Sn3P2 (Pn-3m)
functional: PBEsol
cell volume per atom: 27.5 Å³ per atom

TiSnS2Se2 (C2/m), +2% uniaxial strain along [010]
functional: LDA
average DOS within approximately ±0.2 eV of the Fermi level: 0.303 states/eV per atom

Mn2SeTe (P4mm)
functional: r2SCAN
average DOS within approximately ±0.2 eV of the Fermi level: 0.813 states/eV per atom
average band velocity magnitude at EF: 2.901 10⁵ m/s
spin polarisation near the Fermi level: -38.51 %
maximum local spin moment: 2.523 Bohr magnetons

LaMnRuSi2 (I-4m2)
functional: PBEsol
unit-cell edge length a: 4.062 Å
c-axis length: 10.36 Å
density: 6.818 g/cm3
average distance from each atom to its closest neighbor: 2.549 Å
minimum first-shell coordination distance d_min of Si: 2.397 Å
distance from Si to its farthest first-shell neighbor: 2.638 Å

tetradymite-type Sb2SeTe2 (R-3m), +1.6% biaxial strain in the (0001) plane, other dimensions held
functional: PBE+D3(BJ)
lowest zone-center optical phonon frequency (negative if imaginary): 46.98 cm^-1

BiInTa2Se8 (P2)
functional: PBE+D3(BJ)
calculated band gap: 0.00 eV

InBiPBr, nanosheet, +4% biaxial strain in its plane
functional: PBE
remark: doubtful
CBM depth below vacuum: 5.34 eV

Ba4Cr2O7 (Cmce)
functional: r2SCAN
maximum local spin moment: 2.800 Bohr magnetons

LaY (P-6m2), at 4 GPa
functional: PBE
average DOS within approximately ±0.2 eV of the Fermi level: 1.622 states/eV per atom

Co2NiAl (P-6m2)
functional: MACE-MPA-0 (machine-learned potential)
heat of formation: -0.07 eV atom⁻¹

TlCrV2O8 (P21/m)
functional: r2SCAN
maximum local spin moment: 1.140 Bohr magnetons

Al4TeSeS2 (P3m1)
functional: LDA
lowest zone-center optical phonon frequency (negative if imaginary): 24.23 cm^-1